According to WC, cubic Hf₂VPt [Fm3̄m, #225] has a formation energy of -0.45 eV per atom.
At the rVV10 level, monoclinic ZrTiSe₆ [Pm, #6] shows a bulk modulus of 36 GPa.